| Compound | Symmetry | Method | Remark | ΔH_mix relative to LaFe₂Si (R3̄m) and LaFe₂Ge (R3̄m) [meV atom⁻¹] | νH | Longitudinal wave velocity of the polycrystalline aggregate [km/s] | Aggregate shear-wave velocity VS [km/s] | Debye temperature derived from elastic moduli [K] |
|---|---|---|---|---|---|---|---|---|
| La3Fe6SiGe2 | C2/m | GGA-PBEsol | doubtful: it relaxed to a cell whose proportions differ from the given one's by over 8% | -1.222 | 0.318 | 4.858 | 2.511 | 318.6 |